amorphous In-Ga-Zn oxide (In:Ga:Zn = 5:1:6), In atom (with a share of the trapped electrons; neighbours O at 2.07, 2.12, 2.14 and 2.16 Å; nearest metal In at 3.02 Å; 1.91 Å from the defect) at an O vacancy (charge 0; the missing O was bonded to 2 In and 2 Zn; nearest metals In at 1.8 Å, In at 1.9 Å, Zn at 2.0 Å, Zn at 2.6 Å and Ga at 3.7 Å) by LAK ΔSCF on r2SCAN geometries (remark: not checked against measurements; a learned potential made the glass) -> ΔBE(In 3d) relative to the In mean in the defect-free film 0.08 eV
amorphous ternary oxide containing indium and zinc in a mole ratio of 5 to 1, In atom (with a share of the trapped electrons; neighbours O at 2.06, 2.21, 2.22 and 2.24 Å; nearest metal In at 3.01 Å; 1.94 Å from the defect) at an O vacancy (charge 0; the missing O was bonded to 3 In; nearest metals In at 1.8 Å, In at 1.9 Å, In at 2.4 Å, Zn at 3.0 Å and In at 3.8 Å) by HSE06 ΔSCF on r2SCAN geometries (remark: not checked against measurements; a learned potential made the glass) -> ΔBE(In 3d) relative to the In mean in the defect-free film -0.21 eV
amorphous ternary oxide containing indium and zinc in a mole ratio of 2 to 1, In atom (neighbours O at 2.07, 2.07, 2.12 and 2.17 Å; H at 1.88 Å; nearest metal In at 3.14 Å; 1.88 Å from the defect) at an O vacancy holding one H (charge +1; as H on metal; the missing O was bonded to 3 In; nearest metals In at 2.1 Å, In at 2.2 Å, In at 2.5 Å, Zn at 3.1 Å and Zn at 3.1 Å) by HSE06 ΔSCF on r2SCAN geometries (remark: not checked against measurements; a learned potential made the glass; without the cell's charged background, about 0.2 eV higher per unit of positive charge) -> ΔBE(In 3d) relative to the In mean in the defect-free film -0.04 eV
In-Ga-Zn oxide (amorphous, 1:1:4 metal atomic ratio), In atom (neighbours O at 2.07, 2.11, 2.12, 2.16 and 2.19 Å; nearest metal Zn at 3.05 Å), pristine, quenched model 5 by LAK ΔSCF on r2SCAN geometries (remark: not checked against measurements; a learned potential made the glass) -> ΔBE(In 3d) relative to the In mean in the defect-free film -0.15 eV
m-hafnium oxide, substitutional indium on the hafnium site adjacent to substitutional niobium on the hafnium site, charge 0, atom: In with 7 O at 2.09 to 2.35 Å, part of the defect by PBEsol ΔSCF on r2SCAN geometries (remark: such values missed their lab check, which had only other elements) -> In 3d binding energy minus that of indium substituting for hafnium in charge state -1 0.28 eV
amorphous In-Ga-Zn oxide (In:Ga:Zn = 2:3:1), In atom (with a share of the trapped electrons; neighbours O at 2.10, 2.13 and 2.16 Å; nearest metal Ga at 2.65 Å; 1.34 Å from the defect) at an O vacancy (charge 0; the missing O was bonded to 1 In and 2 Ga; nearest metals In at 1.3 Å, Ga at 1.8 Å, Ga at 2.4 Å, In at 3.3 Å and Zn at 3.5 Å) by LAK ΔSCF on r2SCAN geometries (remark: not checked against measurements; a learned potential made the glass) -> ΔBE(In 3d) relative to the In mean in the defect-free film -0.05 eV
amorphous In-Ga-Zn oxide (In:Ga:Zn = 3:2:1), In atom (with a share of the trapped electrons; neighbours O at 2.16, 2.19, 2.26 and 2.38 Å; nearest metal In at 3.12 Å; 3.23 Å from the defect) at interstitial H (charge -1; as a hydroxyl; nearest metals Ga at 2.5 Å, In at 2.6 Å, Zn at 2.6 Å, Zn at 3.0 Å and In at 3.1 Å) by LAK ΔSCF on r2SCAN geometries (remark: not checked against measurements; a learned potential made the glass; it may ionize in a larger cell; metals trap two of the electrons, and in HSE06 such forms are almost never as stable as charge +1; includes a lasting rearrangement of the glass; without the cell's charged background, about 0.2 eV higher per unit of positive charge) -> ΔBE(In 3d) relative to the In mean in the defect-free film -0.45 eV
a-HfO2-coated a-InGa3Zn2O8, In atom (bonded to 6 O at 2.09 to 2.38 Å; 2.3 Å from the defect's centre; 2.8 Å into the amorphous InGa3Zn2O8 from the interface) at interstitial H (charge +1; 0.9 Å into the amorphous InGa3Zn2O8 from the interface) in a stack by HSE06 ΔSCF (remark: atoms' shifts narrowly missed their lab check; one small model of the interface) -> E_B − ⟨E_B⟩ for In 3d (average taken inside the amorphous InGa3Zn2O8 without the defect) 0.64 eV